Computed values

Q: What does r²SCAN with independent particles and HSE06's gap, where absorption reaches 1 per μm give for Rb₂CdO₂ (Pbcn) (remark: by direct transitions alone, 0.11 eV above the indirect gap)?
A: The E(α = 1 μm⁻¹) is 2.79 eV.

Q: What does r²SCAN+rVV10 with independent particles and HSE06's gap, where absorption reaches 1 per μm give for (BrCl)2(BrF3) (P1) (remark: by direct transitions alone, 0.08 eV above the indirect gap)?
A: The E(α = 1 μm⁻¹) is 3.20 eV.

Task: estimate the r²SCAN+rVV10 with independent particles and HSE06's gap, where absorption reaches 1 per μm result for Cs₂SrP₆ (P6/m) (remark: 0.91 eV above the gap).
Answer: E(α = 1 μm⁻¹) 2.10 eV

Task: estimate the r²SCAN with independent particles and HSE06's gap, where absorption reaches 1 per μm result for ordered Ba₀.₅Sr₀.₅TiO₃ (Fm3̄m).
Answer: E(α = 1 μm⁻¹) 3.50 eV

Q: What does r²SCAN+rVV10 with independent particles and HSE06's gap, where absorption reaches 1 per μm give for KSnBr₃ (Cmcm) (remark: by direct transitions alone, 0.21 eV above the indirect gap)?
A: The E(α = 1 μm⁻¹) is 2.94 eV.

Task: estimate the r²SCAN+rVV10 with independent particles and HSE06's gap, where absorption reaches 1 per μm result for monoclinic NaSbS₂ (C2/c) (gap: HSE06, wavelength: 589, thickness: 500) (remark: 0.33 eV above the gap).
Answer: E(α = 1 μm⁻¹) 1.71 eV

Task: estimate the r²SCAN with independent particles and G0W0's gap, where absorption reaches 1 per μm result for KGa₅Sn₈O₁₆ (I4̄) (gap: G0W0, wavelength: 589, thickness: 500) (remark: by direct transitions alone, 0.08 eV above the indirect gap).
Answer: E(α = 1 μm⁻¹) 4.28 eV

Task: estimate the an independent-particle absorption spectrum (r²SCAN+rVV10, shifted to HSE06's gap) result for CsAu (Pnma).
Answer: E(α = 1 μm⁻¹) 1.12 eV, IPA optical dielectric constant 8.36, spread in the absorption edge across light polarizations 0.62 eV and computed optical absorption edge minus bandgap 0.27 eV

Task: estimate the r²SCAN with independent particles and HSE06's gap, where absorption reaches 1 per μm result for Ca₂C₃ (C2/m) (remark: by direct transitions alone, 0.23 eV above the indirect gap).
Answer: E(α = 1 μm⁻¹) 2.00 eV

Q: What does an independent-particle absorption spectrum (r²SCAN+D4, shifted to HSE06's gap) give for ThTe₂I₂ (C2/m) (remark: by direct transitions alone, 0.54 eV above the indirect gap)?
A: The E(α = 1 μm⁻¹) is 2.07 eV.

Q: What does r²SCAN+rVV10 with independent particles and G0W0's gap, where absorption reaches 1 per μm give for MgTeCl₆ (P3̄1m) (remark: by direct transitions alone, 0.05 eV above the indirect gap)?
A: The E(α = 1 μm⁻¹) is 5.41 eV.

Task: estimate the r²SCAN with independent particles and HSE06's gap, where absorption reaches 1 per μm result for BaP8 (P-1) (gap: HSE06, wavelength: 589, thickness: 500) (remark: by direct transitions alone, 0.54 eV above the indirect gap).
Answer: E(α = 1 μm⁻¹) 1.16 eV

Q: What does r²SCAN with independent particles and HSE06's gap, where absorption reaches 1 per μm give for alpha-Ga₂O₃ (R3̄c) (remark: by direct transitions alone, 0.25 eV above the indirect gap)?
A: The E(α = 1 μm⁻¹) is 4.88 eV.

Q: What does an independent-particle absorption spectrum (r²SCAN, shifted to HSE06's gap) give for NaNbO2 (P63/mmc) (remark: by direct transitions alone, 0.14 eV above the indirect gap)?
A: The E(α = 1 μm⁻¹) is 2.39 eV.

Q: What does r²SCAN+rVV10 with independent particles and HSE06's gap, where absorption reaches 1 per μm give for ordered In₀.₅Ga₀.₅Se (P6₃mc)?
A: The E(α = 1 μm⁻¹) is 1.40 eV.

Task: estimate the r²SCAN with independent particles and G0W0's gap, where absorption reaches 1 per μm result for perovskite CaTiO₃ (Pnma) (gap: G0W0, wavelength: 589, thickness: 500).
Answer: E(α = 1 μm⁻¹) 4.29 eV

Task: estimate the r²SCAN+rVV10 with independent particles and HSE06's gap, where absorption reaches 1 per μm result for Ba2HfS4 (I4/mmm) (remark: by direct transitions alone, 0.28 eV above the indirect gap).
Answer: E(α = 1 μm⁻¹) 1.91 eV

Task: estimate the r²SCAN with independent particles and HSE06's gap, where absorption reaches 1 per μm result for Cd2(AsO4)F (C2/c) (remark: by direct transitions alone, 0.76 eV above the indirect gap).
Answer: E(α = 1 μm⁻¹) 4.45 eV

Task: estimate the r²SCAN+rVV10 with independent particles and HSE06's gap, where absorption reaches 1 per μm result for BaSbO₃ (R3̄) (gap: HSE06, wavelength: 589, thickness: 500) (remark: by direct transitions alone, 1.18 eV above the indirect gap).
Answer: E(α = 1 μm⁻¹) 2.72 eV

Task: estimate the r²SCAN+rVV10 with independent particles and G0W0's gap, where absorption reaches 1 per μm result for NaReP₂ (P6₃/mmc) (remark: by direct transitions alone, 0.10 eV above the indirect gap).
Answer: E(α = 1 μm⁻¹) 1.48 eV

Task: estimate the an independent-particle absorption spectrum (r²SCAN, shifted to HSE06's gap) result for KNaAu2H6 (Cmme) (remark: by direct transitions alone, 0.08 eV above the indirect gap).
Answer: E(α = 1 μm⁻¹) 1.81 eV

Task: estimate the r²SCAN with independent particles and r²SCAN's gap, where absorption reaches 1 per μm result for Na₂SnOTe (Immm) (gap: own, wavelength: 589, thickness: 500) (remark: 0.44 eV above the gap).
Answer: E(α = 1 μm⁻¹) 0.86 eV

Q: What does r²SCAN+rVV10 with independent particles and HSE06's gap, where absorption reaches 1 per μm give for α-CdP₂ (remark: by direct transitions alone, 0.39 eV above the indirect gap)?
A: The E(α = 1 μm⁻¹) is 2.50 eV.

Task: estimate the an independent-particle absorption spectrum (r²SCAN, shifted to HSE06's gap) result for ordered GeTe₀.₅Se₀.₂₅S₀.₂₅ (Cm).
Answer: E(α = 1 μm⁻¹) 1.04 eV, IPA optical dielectric constant 25.59, spread in the absorption edge across light polarizations 0.16 eV and computed optical absorption edge minus bandgap 0.10 eV